## Pd (palladium) (Fm-3m), fluorine diffusing interstitially, at the highest-energy saddle point for 3D diffusion, F coordinated by 4 Pd
r2SCAN meta-GGA results
remark: run without spin, though r2SCAN would give the crystal moments
lower vibrational energy ħω of F perpendicular to the migration path (host atoms fixed): 24 meV
ħω of F (stiffer of two modes perpendicular to the path, fixed host): 66 meV